r²SCAN+rVV10 gives monoclinic Bi2Ga3In2 in C2/m a resistivity times mean free path along worst axis of 15.5 ×10⁻¹⁶ Ω m².

r²SCAN+rVV10 predicts that tetragonal InAg2BaTe4 in I-42m has a resistivity times mean free path along worst axis of 132 ×10⁻¹⁶ Ω m².

r2SCAN meta-GGA gives YThAl6 in P-6m2 a resistivity times mean free path along worst axis of 60.0 ×10⁻¹⁶ Ω m².

r2SCAN meta-GGA predicts that hexagonal AlRu3Sc3Ge2 in P-62m has a resistivity times mean free path along worst axis of 107 ×10⁻¹⁶ Ω m².

r2SCAN meta-GGA predicts that CoNiIr2 in C2/m has a resistivity times mean free path along worst axis of 7.14 ×10⁻¹⁶ Ω m² and a spin polarisation of current of 17 %.

r2SCAN meta-GGA gives hexagonal Nb3S4 in P63/m a resistivity times mean free path along worst axis of 108 ×10⁻¹⁶ Ω m².

r2SCAN meta-GGA gives orthorhombic GaAuMg in Pnma a resistivity times mean free path along worst axis of 16.1 ×10⁻¹⁶ Ω m².

r2SCAN meta-GGA gives tetragonal SnAlHf4 in I422 a resistivity times mean free path along worst axis of 26.7 ×10⁻¹⁶ Ω m².

r2SCAN meta-GGA predicts that Nb4FeNi in P4/mcc has a resistivity times mean free path along worst axis of 15.2 ×10⁻¹⁶ Ω m² and a spin polarisation of current of 28 %.

r2SCAN meta-GGA gives hexagonal SnOsPa in P-62m a resistivity times mean free path along worst axis of 68.0 ×10⁻¹⁶ Ω m².

r²SCAN+rVV10 gives rhombohedral Y8As3PTe4 in R-3m a resistivity times mean free path along worst axis of 38.5 ×10⁻¹⁶ Ω m².

r2SCAN meta-GGA gives hexagonal Al3IrY3Ge2 in P-62m a resistivity times mean free path along worst axis of 41.5 ×10⁻¹⁶ Ω m².

r2SCAN meta-GGA predicts that orthorhombic AlZnCuRu in Pmmm has a resistivity times mean free path along worst axis of 15.5 ×10⁻¹⁶ Ω m².

r2SCAN meta-GGA predicts that orthorhombic Cu2ScSi in Cmcm has a resistivity times mean free path along worst axis of 17.8 ×10⁻¹⁶ Ω m².

r2SCAN meta-GGA predicts that Ca2Cu3AuGa4 in P-4m2 has a resistivity times mean free path along worst axis of 22.2 ×10⁻¹⁶ Ω m².

r²SCAN+rVV10 predicts that monoclinic CuY4TeSe2 in P2/m has a resistivity times mean free path along worst axis of 32.9 ×10⁻¹⁶ Ω m².

r²SCAN+rVV10 predicts that Y4Bi2AsS in P2/m has a resistivity times mean free path along worst axis of 31.4 ×10⁻¹⁶ Ω m².

r2SCAN meta-GGA gives La8Cu2In in C2/m a resistivity times mean free path along worst axis of 39.5 ×10⁻¹⁶ Ω m².

r2SCAN meta-GGA predicts that tetragonal ordered Ta0.5Nb2.5Pt in P-4m2 has a resistivity times mean free path along worst axis of 16.9 ×10⁻¹⁶ Ω m².

r²SCAN+rVV10 predicts that NiSe in R-3m has a resistivity times mean free path along worst axis of 21.8 ×10⁻¹⁶ Ω m².

r2SCAN meta-GGA predicts that monoclinic Ni8V2Ge in C2/m has a resistivity times mean free path along worst axis of 20.2 ×10⁻¹⁶ Ω m².

r2SCAN meta-GGA gives RhSn2 in I4/mcm a resistivity times mean free path along worst axis of 19.5 ×10⁻¹⁶ Ω m².

r2SCAN meta-GGA predicts that Sc3IrGe3 in Pnma has a resistivity times mean free path along worst axis of 56.8 ×10⁻¹⁶ Ω m².

r2SCAN meta-GGA gives YAgIn2 in I4/mmm a resistivity times mean free path along worst axis of 30.5 ×10⁻¹⁶ Ω m².

r2SCAN meta-GGA gives rhombohedral Cu6Ti2Sc in R-3m a resistivity times mean free path along worst axis of 13.9 ×10⁻¹⁶ Ω m².

r2SCAN meta-GGA predicts that tetragonal Ga2TiSc in P4/mmm has a resistivity times mean free path along worst axis of 17.5 ×10⁻¹⁶ Ω m².

r2SCAN meta-GGA predicts that 211 MAX phase vanadium aluminum carbide has a resistivity times mean free path along worst axis of 33.0 ×10⁻¹⁶ Ω m².

r2SCAN meta-GGA predicts that orthorhombic Rh5Zr6Mg in Immm has a resistivity times mean free path along worst axis of 22.6 ×10⁻¹⁶ Ω m².

r2SCAN meta-GGA predicts that tetragonal Pd2NbTi3 in P4/mmm has a resistivity times mean free path along worst axis of 14.1 ×10⁻¹⁶ Ω m².

r2SCAN meta-GGA gives monoclinic Pd4Co3 in C2/m a resistivity times mean free path along worst axis of 11.9 ×10⁻¹⁶ Ω m² and a spin polarisation of current of 49 %.

r2SCAN meta-GGA predicts that Ag14GaSn in Amm2 has a resistivity times mean free path along worst axis of 14.1 ×10⁻¹⁶ Ω m².

r2SCAN meta-GGA gives Sc3Co in Pnma a resistivity times mean free path along worst axis of 41.4 ×10⁻¹⁶ Ω m².